First-principles data

compound	symmetry	system	theory	remark	formation energy [eV]
theta-Al2O3	-	neutral O vacancy (site 1 of 3), 30-atom cell, O-rich	r2SCAN meta-GGA	doubtful	6.89
Co9MoTa2	P-3m1	neutral Ta vacancy, 36-atom cell, from the pure elements	HSE06 hybrid DFT	doubtful: it includes the strain energy of another functional's geometry	4.23
Fr4ZnP2	R-3m	neutral P-on-Zn antisite, 28-atom cell, from the pure elements	r2SCAN meta-GGA	-	1.49
ScPdNi4	F-43m	neutral Sc vacancy, 24-atom cell, from the pure elements	r2SCAN meta-GGA	-	5.18
Al3AsInP3	R3m	neutral In-on-P antisite defect (next to 1 Al and 3 In), 32-atom cell, from the pure elements	HSE06 hybrid DFT	doubtful: it includes the strain energy of another functional's geometry	3.35
GeLaPPd	P4/nmm	neutral P vacancy, 32-atom cell, from the pure elements	r2SCAN+rVV10	-	1.67
HgZnSe2	Pmn21	neutral Se interstitial, 32-atom cell, from the pure elements	HSE06 hybrid DFT	-	1.70
Al4As7In4P	R3m	neutral In vacancy (site 4 of 4), 48-atom cell, from the pure elements	r2SCAN meta-GGA	doubtful	3.52